Simulation summary

According to PBEsol on r2SCAN+rVV10 geometries, a free-standing (112) film of 8 cation layers cut from tetragonal (P42/nmc) Hf0.5Zr0.5O2 (indexed on a 3.6 × 3.6 × 5.2 Å cell, Hf and Zr in alternate planes, with 1 HF taken up on each face per 37 Å² cell) (remark: not checked against measurements; it may have no barrier to the lower form; only metastable) has a surface energy per unit area (mean of both faces, relative to the crystal and free HF at 0 K) of 0.4 J/m2 and an excess energy over the bulk monoclinic (P21/c) polymorph and free HF molecules at 0 K of 225.4 meV per cation.
At the r2SCAN on r2SCAN+rVV10 geometries level, a free-standing (100) film of 6 cation layers cut from monoclinic (P21/c) ZrO2 (with 2 × (O added as a peroxide) on each face per 28 Å² cell) (remark: not checked against measurements) shows a surface energy per unit area (mean of both faces, relative to the crystal and free O2 at 0 K) of 2.1 J/m2, an excess energy over the bulk monoclinic (P21/c) polymorph and free O₂ molecules at 0 K of 601.5 meV per cation, a surface peroxide formation energy E_f per extra O atom (bare slab reference, O₂ reservoir, negative if favorable) of 0.309 eV and an abs(E_vac(top face) − E_vac(bottom face)) of 0.01 eV.
According to LDA on r2SCAN+rVV10 geometries, a free-standing (101) slab of monoclinic (P21/c) HfO₂ with 8 cation layers (with 2 H2O taken up on each face per 41 Å² cell) (remark: the same calculation in r2SCAN+rVV10 missed its lab check) has a surface energy per unit area (mean of both faces, relative to the crystal and free H2O at 0 K) of 0.2 J/m2 and an integral adsorption energy per H₂O, starting from the uncovered film (negative for exothermic uptake) of -2.250 eV.
According to one-shot HSE06 on r2SCAN+rVV10 orbitals and geometries, a free-standing (100) film of 8 cation layers cut from anatase (I41/amd) TiO2 (2×1 cell, with 4 HF taken up on each face per 72 Å² cell) (remark: not checked against measurements) has a surface energy per unit area (mean of both faces, relative to the crystal and free HF at 0 K) of -0.4 J/m2 and an integral adsorption energy per HF, starting from the uncovered film (negative for exothermic uptake) of -1.261 eV.